DFT results

We ran r2SCAN+rVV10 on tetragonal Ag2CdSiTe4 (No. 121) and found that its calculated Kane energy E_P of the lowest direct interband transition is 3.93 eV.
We ran HSE06 on orthorhombic potassium metatitanate (No. 63) and found that its calculated lowest direct bandgap is 5.28 eV, its volumetric mass density is 3.02 g/cm3 and its formation energy with respect to competing phases is -33 meV/atom. Experimentally, it has a density of 3.1 g/cm³.
We ran PBEsol on Cr5SiB2 (I4/mcm) and found that its bulk elastic modulus is 274 GPa.
When hexagonal ScMnSi (No. 189) is calculated with r2SCAN, with independent particles, the film extinction coefficient at 248 nm is 1.85 and the film n at 248 nm is 2.10.
When Ca3Fe2Zr2SiO12 (I41/acd) is calculated with r2SCAN+U, with HSE06's ε∞, the highest Γ-point phonon frequency including LO–TO splitting is 950 cm-1 and the birefringence Δn at zero frequency is 0.091.
We ran DD-r2SCANH with spin-orbit coupling on rhombohedral Ca2PI (No. 166) and found that its calculated band gap is 2.92 eV.
We ran HSE06, on the structure from r2SCAN on hexagonal YGaO3 (No. 185) and found that its HSE06 electronic dielectric constant is 3.70.
When orthorhombic Mg2ZnTe3 (No. 36) is calculated with HSE06, the calculated band gap is 2.95 eV.
We ran r2SCAN+U on rhombohedral LiVF3 (No. 161) and found that its average volume per atom is 10.9 Å3/atom.
When the (310) surface of CuRh2Se4 (Fd-3m) is calculated with r2SCAN+rVV10, the specific surface energy is 1.03 J/m2.
We ran r2SCAN on the (11-20) surface of rhombohedral Fe8Al3 (No. 166) and found that its specific surface energy is 2.07 J/m2.
When PS2 (P21) is calculated with AMSET without the carriers' screening of phonons (r2SCAN's bands fitted to HSE06's, with spin-orbit coupling), the p-type carrier mobility at 600 K computed with AMSET is 6 cm²/(V s), the AMSET-calculated p-type power factor maximized over carrier concentration at 600 K is 3.6 μW/(cm K²), the AMSET thermopower at 600 K for 10¹⁹ cm⁻³ hole doping is 456 uV/K, the p-type zT_max at 600 K for an assumed κ_lat is 0.20, the AMSET hole mobility along the second-best axis at 600 K is 7 cm²/(V s) and the hole POP scattering rate at 600 K (undoped crystal) is 142.3 per ps.
When the (331) surface of NiAl2 (Fm-3m) (no spin) is calculated with r2SCAN, the electron work function is 4.45 eV.
When orthorhombic Sr2Sn (No. 62) (plane: (1 0 0), donors: 5, acceptors: 5, bias: 0.3, permittivity: 101.0) is calculated with HSE06 with spin-orbit coupling, the calculated smallest vertical gap relative to the band gap E_g is 0.00 eV and the DOS effective mass of electrons in the n region is 0.35 m₀.
We ran r2SCAN+rVV10 on the (100) surface of orthorhombic AgTe5 (No. 63) and found that its electron work function is 4.98 eV.
When monoclinic Zr4Al2S (No. 12) is calculated with r2SCAN+rVV10, the principal plasma energy ratio ħω_p,mid/ħω_p,max is 0.66, the α_sol (flat surface) is 47 %, the daylight transmittance at a film thickness of 10 nm is 26 %, the negative of the ratio of the real to the imaginary part of the permittivity at 633 nm is 0.00, the reflectivity R(λ = 633 nm) is 51 % and the reflectance contrast between polarisations at 633 nm is 6 points.
We ran r2SCAN+rVV10 on tetragonal La3Ni2Si2N3 (No. 139) and found that its net magnetic moment μ is 0.00 μ_B/atom.
We ran Boltzmann equation in r2SCAN on monoclinic Li4Ca3Si2N6 (No. 12) and found that its off-diagonal share of the lattice thermal conductivity at room temperature from r2SCAN Boltzmann transport is 11.00 %, its max-to-min anisotropy ratio of the phonon thermal conductivity at room temperature from r²SCAN BTE calculations is 1.32, its lowest principal lattice thermal conductivity at room temperature from the phonon Boltzmann equation with r2SCAN force constants is 3.81 W/m-K, its ⟨Γ/ω⟩ (phonon BTE, r2SCAN, 300 K) is 2.20 % and its mean phonon thermal conductivity at room temperature calculated with the r2SCAN functional is 4.32 W/m-K.
When tetragonal LiCu2Se2 (No. 115) is calculated with r2SCAN, the average volume per atom is 19.2 Å3/atom.
When spinel CoCr2O4 (Fd-3m) (temperature: 300, mass of: Cr, mass: 27.0) is calculated with Boltzmann equation in r2SCAN, with Cr's mass set to 27 (remark: without scattering by spins), the κ_l,b (300 K, BTE, r2SCAN, mass substitution on one element) is 47.47 W/m-K and the κ_ph ∥ c (300 K, phonon BTE, DFT-r2SCAN, modified mass for one element) is 47.47 W/m-K.
We ran HSE06 on monoclinic zirconium molybdate (No. 12) and found that its calculated band gap is 4.27 eV.
When 3R-NbSe2 (R3m) is calculated with rev-vdW-DF2, the net magnetic moment μ is 0.00 μ_B/atom.
We ran r2SCAN+rVV10 on the (110) surface of triclinic CaGe2O5 and found that its ionization potential (IP) is 6.93 eV.
When 1T-manganese dioxide is calculated with r2SCAN+U, the bulk elastic modulus is 59 GPa. When MnO2 (pyrolusite, P42/mnm) is measured, the bulk modulus is 260 GPa (isothermal).